DFT results

At the LDA level, SbPSSe2 (No. 8) (remark: doubtful: the cell and its end members may not have kept one structure) shows an excess enthalpy over a mechanical mixture of C2/m P2SSe2 and C2/m Sb2SSe2 of 37.14 meV atom⁻¹.